DFT results

## CsRbNa$_{2}$S$_{2}$ (P4mm, #99)
PBEsol results
elastic constant C13: 18.37 GPa
elastic constant C33: 34.67 GPa
elastic constant C44: 9.90 GPa
Poisson's ratio (Hill average): 0.287
longitudinal speed of sound in a polycrystal: 3.498 km/s
transverse speed of sound in a polycrystal: 1.912 km/s

## HfIrRhIn (I$\bar{4}$m2, #119)
PBEsol results
elastic constant C13: 169.4 GPa
elastic constant C33: 310.9 GPa
elastic constant C44: 110.3 GPa
Drude plasma energy (mean over directions): 4.890 eV
Drude plasma energy (along c): 8.023 eV
resistivity times mean free path, ρλ (mean over directions): 16.62 10⁻¹⁶ Ω m²

## K$_{2}$HgSiSe$_{4}$ (I$\bar{4}$2m, #121)
PBEsol results
elastic constant C13: 9.95 GPa
elastic constant C33: 71.93 GPa
elastic constant C44: 7.26 GPa
Poisson's ratio (Hill average): 0.295
longitudinal speed of sound in a polycrystal: 2.827 km/s
transverse speed of sound in a polycrystal: 1.524 km/s

## Cs$_{2}$HgS$_{2}$ (I4/mmm, #139)
PBEsol results
elastic constant C13: 7.39 GPa
elastic constant C33: 31.95 GPa
elastic constant C44: 0.82 GPa
Poisson's ratio (Hill average): 0.375